Computed values

amorphous MoO3 with 4.1 OH per nm² (a model of molybdenum's native oxide), reaction C6H11O* + H2 → C6H12O + H* at a full inhibitor layer of 3-hexyne (bound by hexyne + H* → C6H11*; 2.7 per nm²), 1.46 nm² cell, gas at 10 Pa
functional: transition-state theory on HSE06-D3(BJ)//r²SCAN+rVV10
remark: r2SCAN+rVV10 missed its lab check on layers' densities and losses; one patch of a glass that a learned potential made; the loss may only thin the layer; with estimated vibrations
log10 of the net turnover frequency in s⁻¹ at 150 °C, neglecting competing reactions: -24.2
log10 of the net turnover frequency in s⁻¹ at 250 °C, neglecting competing reactions: -18.9
log10 of the net turnover frequency in s⁻¹ at 350 °C, neglecting competing reactions: -15.3
log10 of the net turnover frequency in s⁻¹ at 450 °C, neglecting competing reactions: -12.7

amorphous SiO2 with 4.1 OH per 100 Å² of surface, reaction O-[C5H10F3Si]* + HfCl4 → O-HfCl3* + [C5H10F3Si]Cl at a full inhibitor layer of (dimethylamino)dimethyl(3,3,3-trifluoropropyl)silane (bound by SiMe2(C2H4CF3)(NMe2) + H* → SiC5H10F3* + C2H7N; 2.1 per nm²), less one molecule per cell,, cell footprint 1.45 nm², gas pressure set to 10 Pa
functional: transition-state theory on rev-vdW-DF2//r²SCAN+rVV10
remark: not checked against measurements; one patch of a glass that a learned potential made; the slab has a lower form; with estimated vibrations
log10 of the net turnover frequency in s⁻¹ at 150 °C, neglecting competing reactions: -7.4
log10 of the net turnover frequency in s⁻¹ at 250 °C, neglecting competing reactions: -6.2
log10 of the net turnover frequency in s⁻¹ at 350 °C, neglecting competing reactions: -5.3

bare Cu(110), reaction Ru(EtCp)2 → Ru(EtCp)* + EtCp* (Ru(EtCp)2 = bis(ethylcyclopentadienyl)ruthenium), 1.08 nm² cell
functional: optB88-vdW//r²SCAN+rVV10
remark: not checked against measurements
reaction energy from the separated reactants to the adsorbed products: -1.73 eV

amorphous Al2O3 with 7.2 OH per 100 Å² of surface, reaction Si3H8 → SiH(SiH3)2* + H* (with one of the surface's OH pulled off it and onto the Si in the product's settled form, so that the unit has no bond to the surface), surface cell area 1.11 nm²
functional: optB88-vdW//r²SCAN+rVV10
remark: not checked against measurements; a product has no bond to the surface, and might desorb; one patch of a glass that a learned potential made; the slab has a lower form
ΔE, separated reactants → adsorbed products, annealed surface: -0.35 eV

clean (0001) facet of Co, tricarbonyl(1,3-cyclohexadiene)ruthenium adsorbed, surface cell area 0.84 nm²
functional: transition-state theory on r²SCAN+rVV10
activation energy for molecular desorption from the Arrhenius equation at 250 °C: 2.81 eV
log10 of the prefactor of molecular desorption in s⁻¹ at 250 °C: 20.4
log10 of the first-order rate constant for molecular desorption in s⁻¹ at 150 °C: -13.1
log10 of the first-order rate constant for molecular desorption in s⁻¹ at 250 °C: -6.7
log10 of the first-order rate constant for molecular desorption in s⁻¹ at 350 °C: -2.3
log10 of the first-order rate constant for molecular desorption in s⁻¹ at 450 °C: 0.8

clean (110) facet of W, reaction [C4H9S]* + MoF6 → F* + [C4H9S]MoF5* at a full inhibitor layer of butanethiol (bound by BuSH → C4H9S* + ½ H2; 6.1 per nm²), surface cell area 1.48 nm²
functional: optB88-vdW//r²SCAN+rVV10
remark: not checked against measurements; the top may be a constrained point on the way into the layer
energy of the transition state with respect to the separated reactants: 0.97 eV

hydroxylated (0001) surface of wurtzite ZnO with 5.6 bridging OH groups per nm², tetrakis(dimethylamido)hafnium adsorbed on a full inhibitor layer of butanethiol (bound by BuSH + OH* → C4H9S* + H2O; 5.5 per nm²), cell footprint 1.44 nm², gas pressure set to 10 Pa
functional: transition-state theory on optB88-vdW//r²SCAN+rVV10
remark: not checked against measurements; the polar slab has an unscreened field; with estimated vibrations
log10 of the equilibrium fractional coverage of the molecular (non-dissociated) precursor state at 250 °C, ignoring its reactions: -8.8

amorphous HfO2 with 6.7 OH per 100 Å² of surface, reaction [C5H7O2]* + Hf(NO3)4 → NO3* + [C5H7O2]Hf(NO3)3* at a full inhibitor layer of acetylacetone (enol) (bound by Hacac + OH* → C5H7O2* + H2O; 3.3 per nm²), surface cell area 1.19 nm²
functional: rev-vdW-DF2//r²SCAN+rVV10
remark: not checked against measurements; one patch of a glass that a learned potential made
reaction energy from the separated reactants to the adsorbed products: -0.69 eV

bare cubic TaN(100), distorted, MoCl5 adsorbed on a full inhibitor layer of pyridine (bound by pyridine → C5H4N* + ½ H2; 5.2 per nm²), 1.54 nm² cell
functional: r²SCAN+rVV10
remark: the adsorbed precursor is ionized, so this holds only at about one per cell; the ideal slab's distortion is peculiar to this cell; the reference layer relaxed to a lower form
shortest distance from the molecule's Mo to an inhibitor's H: 2.94 angstrom
height of the precursor's Mo relative to the undisturbed layer's topmost non-H atom: 3.4 angstrom
net charge of the adsorbed molecule by Bader charge analysis: -0.90 e

bare Ru(0001), tricarbonyl(trimethylenemethane)ruthenium adsorbed on a full inhibitor layer of butylsilane (bound by SiH3(nBu) → SiC4H10* + H2; 6.3 per nm²), 1.57 nm² cell, gas at 10 Pa
functional: transition-state theory on r²SCAN+rVV10
remark: not checked against measurements; the reference layer relaxed to a lower form; with estimated vibrations
log10 of the equilibrium fractional coverage of the molecular (non-dissociated) precursor state at 250 °C, ignoring its reactions: -10.7

amorphous WO3 with 4.1 OH per nm² (a model of tungsten's native oxide), carrying the product of O-H* + Mo(NMe2)4 → O-Mo(NMe2)3* + HNMe2, reaction Mo(NMe2)3* + H2 → MoH(NMe2)2* + HNMe2, 1.46 nm² cell, gas at 10 Pa
functional: transition-state theory on optB88-vdW//r²SCAN+rVV10
remark: not checked against measurements; one patch of a glass that a learned potential made; the precursor's own reaction is doubtful
log10 of the net turnover frequency in s⁻¹ at 150 °C, neglecting competing reactions: -9.1
log10 of the net turnover frequency in s⁻¹ at 250 °C, neglecting competing reactions: -6.9
log10 of the net turnover frequency in s⁻¹ at 350 °C, neglecting competing reactions: -5.4
log10 of the net turnover frequency in s⁻¹ at 450 °C, neglecting competing reactions: -4.3

bare (100) face of TiN, reaction Ru(EtCp)2 → C14H17Ru* + H* (by C-H scission, on the surface's metal atoms; Ru(EtCp)2 = bis(ethylcyclopentadienyl)ruthenium) at a full inhibitor layer of octylphosphonic acid (bound by OctPO3H2 → PC8H18O3* + ½ H2; 5.0 per nm²), cell footprint 1.78 nm², gas pressure set to 10 Pa
functional: transition-state theory on r²SCAN+rVV10
remark: not checked against measurements; from a constrained structure, not a true saddle; its electronic state is in doubt; the final products' energy is unknown; with estimated vibrations
log10 of the net turnover frequency in s⁻¹ at 150 °C, neglecting competing reactions: -32.5
log10 of the net turnover frequency in s⁻¹ at 250 °C, neglecting competing reactions: -26.5
log10 of the net turnover frequency in s⁻¹ at 350 °C, neglecting competing reactions: -22.4

clean (110) facet of Ta, reaction Ru(EtCp)2 → Ru(EtCp)* + EtCp* (Ru(EtCp)2 = bis(ethylcyclopentadienyl)ruthenium), surface cell area 1.23 nm²
functional: RPBE//r²SCAN+rVV10
remark: not checked against measurements
reaction energy from the separated reactants to the adsorbed products: -2.55 eV

clean (110) facet of Mo, reaction AlCl3 → AlCl2* + Cl* at a full inhibitor layer of butanethiol (bound by BuSH → C4H9S* + ½ H2; 5.9 per nm²), less one molecule per cell,, cell footprint 1.54 nm², gas pressure set to 10 Pa
functional: transition-state theory on optB88-vdW//r²SCAN+rVV10
remark: not checked against measurements; from a constrained structure, not a true saddle; the top may be a constrained point on the way into the layer; with estimated vibrations
log10[k(250 °C)/s⁻¹] for the adsorbed precursor state reacting: 5.8

GaN(0001) with 3/4 ML OH and 1/4 ML H2O on the top-layer Ga atoms, reaction MoF6 → MoF5* + F*, surface cell area 1.05 nm²
functional: r²SCAN+rVV10
remark: not checked against measurements; other bonds change too; the polar slab has an unscreened field; the slab has a lower form
ΔE, separated reactants → adsorbed products, annealed surface: -1.96 eV

disordered RuO2 on Ru(0001) with an OH density of 3.8 nm⁻² (ruthenium native-oxide model), reaction C2H3O2* → CH3* + CO2 at a full inhibitor layer of acetic acid (bound by AcOH + OH* → C2H3O2* + H2O; 3.8 per nm²), surface cell area 1.57 nm²
functional: rev-vdW-DF2//r²SCAN+rVV10
remark: r2SCAN+rVV10 missed its lab check on layers' densities and losses; its electronic state is in doubt; one patch of a glass that a learned potential made
ΔEr (products adsorbed on the surface): 1.19 eV
reaction energy to the separated products: 1.71 eV
byproduct desorption energy, E_des: 0.52 eV

amorphous Si3N4 with 4.3 NH2 and 4.3 NH per nm², reaction [C9H21NO3Si]H* + Ru(EtCp)2 → [C9H21NO3Si]Ru(EtCp)* + EtCpH (Ru(EtCp)2 = bis(ethylcyclopentadienyl)ruthenium) at a full inhibitor layer of (3-aminopropyl)triethoxysilane (bound by APTES → SiC9H22NO3* + H*; 1.7 per nm²), 1.16 nm² cell, gas at 10 Pa
functional: transition-state theory on optB88-vdW//r²SCAN+rVV10
remark: not checked against measurements; a spectator ligand has slipped on or left its metal; an unconfirmed saddle; its edge-sharing tetrahedra may be unusually reactive; one patch of a glass that a learned potential made; the reference layer relaxed to a lower form; the slab has a lower form; with estimated vibrations
log10[k(250 °C)/s⁻¹] for the adsorbed precursor state reacting: -19.7

amorphous InGaZnO4 with 6.9 OH per 100 Å² of surface, tetrakis(ethylmethylamido)hafnium adsorbed, surface cell area 2.33 nm²
functional: rev-vdW-DF2//r²SCAN+rVV10
remark: not checked against measurements; includes a rearrangement of the surface; one patch of a glass that a learned potential made; the adsorbed molecule has a nearly broken bond; the slab has a lower form
molecular adsorption energy (negative if bound): -2.25 eV

bare Ru(0001) versus hydroxylated monoclinic ZrO2(-111), with 4.5 bridging OH per nm², initial uptake of bis(acetylacetonato)dicarbonylruthenium with no inhibitor, precursor at 10 Pa
functional: transition-state theory on r²SCAN+rVV10 (no better than guessing on published processes)
remark: this method missed its lab check on sticking probabilities; first steps on ideal surfaces, not a film's selectivity; this approach missed its lab check on selectivity; uptake on Ru(0001) may be too high; uptake on ZrO2 may be too high
log10 of the uptake rate ratio of Ru(0001) to ZrO2 at 150 °C: 0.0

native oxide of Co metal (wurtzite CoO(0001) model, 5.7 bridging OH groups per nm²), reaction MoO2Cl2 → MoO2Cl* + Cl* at a full inhibitor layer of 3-hexyne (bound by hexyne + H* → C6H11*; 2.8 per nm²), less one molecule per cell,, cell footprint 1.40 nm², gas pressure set to 10 Pa
functional: transition-state theory on r²SCAN+rVV10
remark: not checked against measurements; a lower path may exist; a surface atom is drawn up, over an unknown barrier; from a constrained structure, not a true saddle; the rate leaves out the wait in a deeper state, so may be far too fast; the reference layer relaxed to a lower form; the top may be a constrained point on the way into the layer; with estimated vibrations
log10 of the net turnover frequency in s⁻¹ at 250 °C, neglecting competing reactions: -7.1
log10 of the net turnover frequency in s⁻¹ at 400 °C, neglecting competing reactions: -2.5
log10 of the net turnover frequency in s⁻¹ at 550 °C, neglecting competing reactions: -0.5

(0001)-oriented 4H-SiC whose topmost Si atoms each carry one chemisorbed H, reaction Si-H* + Ru(PhEt)(Et-chd) → Si-Ru(Et-chd)(PhEt·H)* (Ru(PhEt)(Et-chd) = (1-ethyl-1,4-cyclohexadiene)(ethylbenzene)ruthenium), cell footprint 0.98 nm², gas pressure set to 10 Pa
functional: transition-state theory on r²SCAN+rVV10
remark: this method missed its lab check on sticking probabilities; a higher saddle may lie on the way; a lower path may exist; crowded by its periodic images; on the hexagonally stacked one of this polytype's two terraces; the product can fall back, so it assumes a further step that takes 1 s; with estimated vibrations
log10 of the net turnover frequency in s⁻¹ at 150 °C, neglecting competing reactions: -34.3
log10 of the net turnover frequency in s⁻¹ at 250 °C, neglecting competing reactions: -30.3
log10 of the net turnover frequency in s⁻¹ at 350 °C, neglecting competing reactions: -27.5
log10 of the net turnover frequency in s⁻¹ at 450 °C, neglecting competing reactions: -25.5